Formula & Space group & Case & Theory & Theoretical bandgap [eV] & observed \\
\hline
α-CaF$_2$ & - & +1.5% strain along the [110] axis, no transverse cell relaxation & PBE0@PBE & 10.1 & unstrained CaF2 (Fm-3m): band gap 11.6 eV \\
D022 Ni$_3$V & - & uniaxial strain ∥ [001]: +0.5% & LDA & 0.0 & - \\
rhombohedral BaO$_3$Ti & - & (10$\bar{1}$0) in-plane biaxial strain of -0.8% & SCAN & 2.7 & BaO3Ti (P4mm): band gap 3.3 eV (n-type) \\
SnCSi2O8 & P3m1 & - & revPBE+D3(BJ) & 2.8 & - \\